Computed values

According to r²SCAN, LaPd$_2$Zn$_9$ (space group I4$_1$/amd) has an EFG V$_{zz}$ (La) of -1.33 ×10²¹ V/m², an asymmetry parameter of the electric field gradient at La of 0.00, an absolute value of the nuclear quadrupole coupling constant of lanthanum of 6.61 MHz, a highest La NQR frequency of 1.42 MHz, an EFG V$_{zz}$ (Pd) of 3.59 ×10²¹ V/m² and an asymmetry parameter of the electric field gradient at Pd of 0.71.

At the r²SCAN level, TiPdPtGa (space group I-4m2) shows a plasma energy ħω_p of 2.12 eV, a root-mean-square Fermi velocity of 2.99 ×10⁵ m/s, a resistivity–mean free path product (ρλ) of 34.8 ×10⁻¹⁶ Ω m², a lowest Drude plasma frequency of 1.81 eV, a maximum plasma energy ħω_p of 2.26 eV and a ρ × λ (best axis) of 31.4 ×10⁻¹⁶ Ω m².

At the r²SCAN level, LaYCo (space group P2$_1$/m) shows an average QTAIM atomic volume of La of 31.8 Å3, an average QTAIM atomic volume of Y of 23.8 Å3 and an average QTAIM atomic volume of Co of 24.1 Å3.

According to r²SCAN, Y$_2$TeO$_6$ (space group P2$_1$2$_1$2$_1$) has a modulus of rigidity (G) of 67.5 GPa, an elastic modulus of 175 GPa, a Poisson's ratio σ of 0.29, a crystallographic density D$_x$ of 5.61 g/cm³, a modulus of hydrostatic compression of 141 GPa and a universal anisotropy of 0.04.

At the r²SCAN level, Sr$_2$Rh$_4$PdSb$_3$ (space group P-4m2) shows a CIE L* of 77, a colour parameter a* of -2, a CIE 1976 b* coordinate of 4 and a CIE 1976 a,b chroma of 5.

According to r²SCAN, Ba3Pd2Zn4 (space group C2/m) has a real permittivity ε′ at 633 nm of -6.4 and an ε$_2$ at 633 nm of 13.

At the r²SCAN+rVV10 level, KSbS$_3$ (space group P2$_1$) shows a calculated VBM–CBM gap of 1.89 eV.

According to r²SCAN+rVV10, Fr$_2$AsCl$_5$ (space group I4mm) has a ΔH$_f$ of -1.62 eV per atom.

According to r²SCAN+rVV10, ordered CsBr$_{0.8}$Cl$_{0.2}$ (space group I4/mmm) has a ΔE$_{hull}$ of 45 meV atom⁻¹, an atomisation energy per atom of 3.18 eV per atom and a crystallographic density D$_x$ of 3.68 g/cm³.

At the HSE level, FrGdZnS$_3$ (space group Cmcm) shows a calculated minimum direct band gap of 3.69 eV and a calculated band gap with SOC of 3.59 eV.

At the r²SCAN+rVV10 level, Ag$_3$ReBr$_6$Cl$_2$ (space group C2/m) shows a nearest-neighbour bond length d(Re–Br) of 2.49 Å and a nearest-neighbour bond length d(Ag–Cl) of 2.51 Å.

According to r²SCAN, ZrRh$_2$Cu (space group Fm-3m) has a nearest-neighbour bond length d(Rh–Cu) of 2.69 Å and a nearest-neighbour bond length d(Zr–Rh) of 2.69 Å.